First-principles data

When Cs4Ca2Cl4IBr3 (Amm2, orthorhombic) is calculated with PET-OMAD-S (machine-learned potential), the ΔH_f is -2.1 eV atom⁻¹.

We ran SOGGA on the (100) surface of Sr2CuGe2O7 (P-421m) (12.4 Å film) (remark: doubtful: the run may have ended in a false, metastable or unconverged electronic or spin state) and found that its highest spin moment of any atom is 0.465 μB.

We ran r²SCAN on the (001) surface of Ca3VN3 (Cmcm) (10.0 Å film) and found that its ionization potential is 3.0 eV.

We ran LDA on ScNiSn (F-43m) and found that its theoretical band gap E_g is 0.0 eV.